First-principles data

PBE predicts that Al substituting for Zn (site 2 of 2) in MgZn3O4 in I-42m (1 in 12) (remark: doubtful) has a substitution energy of -2.68 eV.

PBE predicts that substitutional In on the Ga site in B2 NiGa in Pm-3m, cubic (1 of 16 replaced) has a substitution energy of 0.78 eV.

r2SCAN+D3(BJ) predicts that substitutional P on the S site (site 5 of 8) in NbWMo2S8 in P1, triclinic (1 of 24 replaced) has a substitution energy of 1.94 eV.

SCAN predicts that substitutional W on the Mo site (next to 1 Mo, 4 Si, 6 Ta and 4 Zr) in Zr3Ta3Mo2Si4 in Amm2, orthorhombic (1 of 4 replaced) (remark: doubtful: it includes the strain energy of another functional's geometry) has a substitution energy of 0.30 eV.

LDA gives substitutional S on the N site in Hf2Mo2CN in Cmmm, orthorhombic (1 of 4 replaced) (remark: doubtful: it includes the strain energy of another functional's geometry) a substitution energy of 3.06 eV.

LDA predicts that substitutional Bi on the Sn site (next to 4 Sn) in ordered Si0.5Sn0.5 in P3m1, trigonal (1 of 12 replaced) has a substitution energy of 0.62 eV.

PBEsol gives substitutional Ge on the Si site in TaSiAs in P4/nmm, tetragonal (1 of 8 replaced) a substitution energy of 0.54 eV.

PET-OMAD-S+D3(BJ) (machine-learned potential) predicts that substitutional N on the C site (site 1 of 2) in 4H-carborundum in P63mc, hexagonal (1 of 16 replaced) has a substitution energy of -1.55 eV.

vdW-DF-cx gives substitutional Si on the Ga site (site 2 of 2) in MgGa2GeN4 in I-4, tetragonal (1 of 10 replaced) (remark: doubtful: it includes the strain energy of another functional's geometry) a substitution energy of -0.25 eV.

PBEsol predicts that substitutional Ta on the Nb site in rhombohedral potassium metaniobate in R3m, rhombohedral (1 of 7 replaced) has a substitution energy of -0.55 eV.

PBE+D4 predicts that substitutional Br on the S site in ordered GaSe0.75S0.25 in P3m1, trigonal (1 of 4 replaced) (remark: doubtful: it includes the strain energy of another functional's geometry) has a substitution energy of 1.08 eV.

PBEsol predicts that substitutional Ni on the Si site in cobalt disilicide in I4/mmm, tetragonal (biaxial ε∥ = -0.8% on (001), doping level 1/16) has a substitution energy of 1.19 eV.

PET-OMat-S (machine-learned potential) gives substitutional Zr on the Nb site in Ti5NbN6 in P-3m1, trigonal (1 of 4 replaced) a substitution energy of -1.52 eV.

PBEsol predicts that substitutional S on the N site in B1 zirconium(III) nitride (1 of 16 replaced) has a substitution energy of 2.33 eV.

WC predicts that substitutional As on the Si site (site 1 of 2) in 6R-calcium disilicide (1 of 16 replaced) (remark: doubtful: it includes the strain energy of another functional's geometry) has a substitution energy of 0.21 eV.

PBE predicts that substitutional Cd on the In site (site 1 of 2) in In3Ga2AlP6 in P1, triclinic (1 of 9 replaced) (remark: doubtful: it includes the strain energy of another functional's geometry) has a substitution energy of 1.03 eV.

PBEsol predicts that substitutional Sn on the Al site (next to 3 Al, 3 Cu, 3 Ni and 1 Pt) in PtNiCuAl3 in R3m, rhombohedral (1 of 12 replaced) has a substitution energy of 0.22 eV.

SevenNet-0 (machine-learned potential) predicts that substitutional Mg on the Sc site in Sc2Ge2S5 in P-3m1, trigonal (1 of 8 replaced) (remark: doubtful: it includes the strain energy of another functional's geometry) has a substitution energy of 1.93 eV.

r2SCAN gives substitutional Zn on the Mn site in CsCl-type PdMn (1 of 16 replaced) (remark: doubtful: it includes the strain energy of another functional's geometry) a substitution energy of -0.21 eV.

PET-OMAD-S (machine-learned potential) gives substitutional Ge on the As site (next to 3 Ca and 6 Cd) in Ca2Cd2AlAs in P-6, hexagonal (1 of 6 replaced) a substitution energy of 0.42 eV.

PBEsol predicts that Nb substituting for Sn in Cu2ZnSnS4 in I-4 (1 in 4) (remark: doubtful: it includes the strain energy of another functional's geometry) has a substitution energy of -0.60 eV.

PBE+D3(BJ) gives substitutional Sn on the Al site (site 2 of 4) in ordered AlTe0.5Se0.25S0.25 in P3m1, trigonal (1 of 16 replaced) a substitution energy of 1.25 eV.

SevenNet-l3i5 (machine-learned potential) gives Ga at a substitutional site in β-tin elemental silicon in I41/amd, tetragonal (1 of 32 replaced) a substitution energy of 0.10 eV.

PBE gives substitutional Ga on the Li site in NiCu2Li in P4/mmm, tetragonal (1 of 8 replaced) (remark: doubtful: it includes the strain energy of another functional's geometry) a substitution energy of -0.94 eV.

PW91 predicts that substitutional Bi on the Ge site (site 2 of 7) in ordered Si0.5Ge0.5 in Cm, monoclinic (1 of 21 replaced) (remark: doubtful: it includes the strain energy of another functional's geometry) has a substitution energy of 1.57 eV.

r2SCAN+rVV10 gives substitutional Cu on the Ni site in ThNi2B2C in I4/mmm, tetragonal (1 of 10 replaced) a substitution energy of 0.73 eV.

AM05 gives substitutional Mn on the Co site in P2-type sodium cobalt oxide (1 of 8 replaced) (remark: doubtful: it includes the strain energy of another functional's geometry) a substitution energy of -1.23 eV.

optB88-vdW predicts that substitutional vanadium on the Hf site in WHfSTe3 in P3m1, trigonal (1 of 4 replaced) has a substitution energy of 1.84 eV.

r2SCAN predicts that substitutional Cd on the Na site in NaSn5 in P-421m, tetragonal (1 of 4 replaced) has a substitution energy of 1.28 eV.

PBE gives Fe substituting for Ni in NiAl in R-3m (under +1.6% of biaxial strain in the (0001) plane ({111} on the underlying cubic axes), 1 in 16) a substitution energy of 0.70 eV.

PET-OMAD-S (machine-learned potential) predicts that substitutional Ge on the Sn site in dicesium tin hexaiodide double perovskite (1 of 4 replaced) has a substitution energy of 1.10 eV.

PBEsol+D3(BJ) gives substitutional Br on the Se site in beta-gallium monoselenide (biaxial ε∥ = +2.4% on (0001), doping level 1/16) (remark: doubtful: it includes the strain energy of another functional's geometry) a substitution energy of 0.39 eV.